DFT results

CsPdI3 [C2/m]
functional: PBEsol
formation energy: -0.94 eV/atom

Cr<sub>2</sub>Sr<sub>2</sub>OSe<sub>2</sub>F<sub>2</sub> [I4/mmm, #139], external pressure of 12 GPa
functional: LDA
theoretical band gap: 0.00 eV

wurtzite CdO [P6<sub>3</sub>mc, #186]
functional: rev-vdW-DF2
lowest optical phonon at the zone centre (negative if imaginary): 44.90 cm⁻¹

niobium vanadium iridium oxide (NbVIr<sub>2</sub>O<sub>8</sub>) [Immm, #71]
functional: HSE06
density of states within about 0.4 eV of the Fermi level: 0.120 states/eV per atom
largest spin moment on one atom: 1.060 μB

Al5As2P3 [R3m]
functional: optB88-vdW
theoretical smallest direct gap: 2.254 eV

Ge<sub>6</sub>SiC [P3m1, #156], (0001) plane strained biaxially by +1.5%
functional: LDA
volume: 19.3 Å³/atom

copper silver cobalt bromide (CuAgCoBr<sub>4</sub>) [I-4, #82]
functional: PBEsol
remark: without LO-TO splitting
highest zone-center phonon: 240 cm-1

Al<sub>2</sub>B<sub>4</sub>N<sub>3</sub>P<sub>3</sub> [C222, #21]
functional: MN12-SX
theoretical smallest direct gap: 1.535 eV